DFT results

C3 Ge3 Si8 Sn2 [Pm]; DFT (PBEsol); ΔH$_{f}$ 0.4 eV atom⁻¹
Sc5CuS8 [F-43m]; PET-MAD-S 1.6 (machine-learned potential); ΔH$_{f}$ -2.0 eV atom⁻¹
Ga2 Pb7 [P$\bar{3}$1m]; hybrid DFT (HSE06) (remark: doubtful: it includes the strain energy of another functional's geometry); ΔH$_{f}$ 0.1 eV atom⁻¹
SrAl [P63/mmc]; hybrid DFT (HSE06) (remark: doubtful: it includes the strain energy of another functional's geometry); ΔH$_{f}$ -0.2 eV atom⁻¹
Cr1 Rh2 [Cmcm]; DFT (PBEsol); ΔH$_{f}$ -0.1 eV atom⁻¹
Ir1 Ni1 Sr1 Zn1 [R3m]; GAM (remark: doubtful: it includes the strain energy of another functional's geometry); ΔH$_{f}$ 0.1 eV atom⁻¹
Pd3 S2 Te1 [R32]; DFT (LDA) (remark: doubtful: it includes the strain energy of another functional's geometry); ΔH$_{f}$ -0.3 eV atom⁻¹
Ni1 Ti4 Zn1 [P4/mmm]; DFT (PBEsol); ΔH$_{f}$ -0.2 eV atom⁻¹
Ru3Ga2Al [Cmmm]; DFT (r2SCAN); ΔH$_{f}$ -0.5 eV atom⁻¹
Co2 In1 Y2 [C2/c]; r2SCAN+rVV10; ΔH$_{f}$ -0.3 eV atom⁻¹
Br2 Cl2 Mg1 Rb2 [I4/mmm]; DFT (r2SCAN); ΔH$_{f}$ -2.1 eV atom⁻¹
Hf2 Ir3 Mg1 [P4/mmm]; MACE-MPA-0 (machine-learned potential) (remark: doubtful: it relaxed to a cell whose proportions differ from the given one's by over 8%); ΔH$_{f}$ -0.9 eV atom⁻¹
Mo1 S7 Se3 W4 [Cm], ultrathin sheet, thickness 1 layer; rVV10; ΔH$_{f}$ -0.7 eV atom⁻¹
Sr2AlGeAs [P21/m]; MACE-MPA-0 (machine-learned potential); ΔH$_{f}$ -0.7 eV atom⁻¹
Mo2 S1 Se1 Te2 [Cm]; PET-MAD-S 1.6+D3(BJ) (machine-learned potential); ΔH$_{f}$ -0.6 eV atom⁻¹
As2 La1 Ni1 Ru1 [P4/nmm]; hybrid DFT (HSE06) (remark: doubtful: it includes the strain energy of another functional's geometry); ΔH$_{f}$ -1.0 eV atom⁻¹
Ga4Al2N3AsP2 [R3]; SevenNet-l3i5 (machine-learned potential); ΔH$_{f}$ -0.3 eV atom⁻¹
As1 Bi1 Sb2 Sn2 Zn2 [P1]; DFT (r2SCAN); ΔH$_{f}$ -0.1 eV atom⁻¹
Ba1 Na2 Se4 Si1 [I$\bar{4}$2m]; r2SCAN+SOC (remark: doubtful: it includes the strain energy of another functional's geometry); ΔH$_{f}$ -1.4 eV atom⁻¹
Cd1 Pb1 S1 Se3 Zn2 [Pmm2]; DFT (PBEsol); ΔH$_{f}$ -0.5 eV atom⁻¹
La1 Ni1 P2 Sc1 [P6$_{3}$mc]; r2SCAN+rVV10 (remark: doubtful: it includes the strain energy of another functional's geometry); ΔH$_{f}$ -1.5 eV atom⁻¹
Ag6 Al1 Au2 [Immm]; r2SCAN+SOC; ΔH$_{f}$ -0.1 eV atom⁻¹
Fe2 Si2 U1 [I4/mmm]; SevenNet-0 (machine-learned potential); ΔH$_{f}$ -0.6 eV atom⁻¹
Nb6 Pd1 Ru1 [Pm$\bar{3}$]; PET-OMat-S (machine-learned potential); ΔH$_{f}$ -0.2 eV atom⁻¹
Al4 As4 Cd1 Se1 [R3m]; MACE-MPA-0 (machine-learned potential); ΔH$_{f}$ -0.5 eV atom⁻¹
Co4 Fe1 Ir7 [P2/m]; PET-OMat-S (machine-learned potential); ΔH$_{f}$ 0.0 eV atom⁻¹
Ba4MgIn [P4/mmm]; r2SCAN+SOC (remark: doubtful: it includes the strain energy of another functional's geometry); ΔH$_{f}$ -0.2 eV atom⁻¹
Ag1 Cu3 In4 Te8 [R3m]; hybrid DFT (HSE06) (remark: doubtful: it includes the strain energy of another functional's geometry); ΔH$_{f}$ -0.4 eV atom⁻¹
Cd2 S2 Te1 Zn1 [P3m1]; vdW-DF-cx (remark: doubtful: it includes the strain energy of another functional's geometry); ΔH$_{f}$ -0.6 eV atom⁻¹
C1 Nb1 Se2 Ta1 [Cm]; r2SCAN+D3(BJ); ΔH$_{f}$ -0.9 eV atom⁻¹
TiWSi [Pnma]; TM (remark: doubtful: it includes the strain energy of another functional's geometry); ΔH$_{f}$ -0.6 eV atom⁻¹
Cd1 Hg1 Mg1 S4 Zn1 [I$\bar{4}$]; WC (remark: doubtful: it includes the strain energy of another functional's geometry); ΔH$_{f}$ -0.8 eV atom⁻¹